Simulation summary

diffusion of the Ti vacancy along the (101) twin boundary in C54 TiSi2, axis convention a < b < c (shortest to longest) / r²SCAN (remark: not checked against measurements) / segregation energy from the same defect in bulk TiSi2 (negative if bound) -0.62 eV
diffusion of the Si vacancy along the coincidence interface of C54 TiSi2(001) with two sheets of graphene, matched at 1:4 surface cells, rotated by 0.1°, graphene strained by -2.8% and -3.4%, with a the shortest axis and c the longest / RPBE+D4 (remark: the same calculation in r2SCAN missed its lab check; an idealized interface; its dispersion energy is unsure) / segregation energy from the same defect in bulk TiSi2 (negative if bound) -2.22 eV
diffusion of the Ti self-interstitial along the coincidence interface of C54 TiSi2(001) with Si-terminated 3C-SiC(111), matched at 3:7 surface cells, rotated by 10.7°, SiC strained by 1.6% and 1%, with a the shortest axis and c the longest / r²SCAN (remark: this method missed its lab check; an idealized interface; may depend on the cell's width; the defect's lowest form includes an antisite, and might come apart; not relaxed in its magnetic state) / segregation energy from the same defect in bulk TiSi2 (negative if bound) -2.15 eV